Simulation summary

formula & system & method & remark & result \\
\hline
gaseous InCl3 & name: indium trichloride & binary-encounter-Bethe (BEB) theory on G0W0 levels//ωB97X-D3(BJ) & this method missed its lab check & peak total electron-impact ionisation cross-section 13.6 Å² \\
gaseous ZrClBr3 & name: tribromochlorozirconium & binary-encounter-Bethe (BEB) theory on G0W0 levels//ωB97X-D3(BJ) & not checked against measurements & peak total electron-impact ionisation cross-section 20.0 Å²; electron energy at the peak of the ionisation cross section 64 eV \\
gaseous SiCl2(OMe2) & name: dichloro(dimethyl ether)silicon & binary-encounter-Bethe (BEB) theory on G0W0 levels//ωB97X-D3(BJ) & this method missed its lab check & peak total electron-impact ionisation cross-section 18.4 Å² \\
gaseous TeEtF & name: ethylfluorotellurium & binary-encounter-Bethe (BEB) theory on Hartree-Fock orbitals with an ωB97M-V threshold & this method missed its lab check & peak total electron-impact ionisation cross-section 10.9 Å² \\